Calculated properties

## hexagonal TiAu₆ [#176]
r²SCAN results
magnetic moment: 0.0 μB/atom

## monoclinic PdTe₄ [#15]
r2SCAN+rVV10 results
magnetic moment: 0.0 μB/atom

## TiSbO3(CO2) [Cm]
r2SCAN+U+rVV10 results
magnetic moment: 0.0 μB/atom

## Mg3B2N4 [P2/c]
r²SCAN results
magnetic moment: 0.0 μB/atom

## Hf2SiN4 [P-3m1]
r²SCAN results
magnetic moment: 0.0 μB/atom

## tetragonal Pt₂Se [#129]
r2SCAN+rVV10 results
magnetic moment: 0.0 μB/atom

## orthorhombic NbW₃O₈ [#44]
r2SCAN+U results
magnetic moment: 0.0 μB/atom

## 1T-NiTe₂ [#164]
r2SCAN+rVV10 results
magnetic moment: 0.0 μB/atom

## orthorhombic NbV₂O₆ [#18]
r2SCAN+U results
magnetic moment: 0.3 μB/atom

## tetragonal ZnSnS [#109]
r2SCAN+rVV10 results
magnetic moment: 0.0 μB/atom

## Mn4Co4BeAl5 [Cmmm]
r²SCAN results
remark: the magnetic order is undecided
magnetic moment: 0.1 μB/atom

## monoclinic Sc₃Se₅ [#5]
r2SCAN+rVV10 results
magnetic moment: 0.0 μB/atom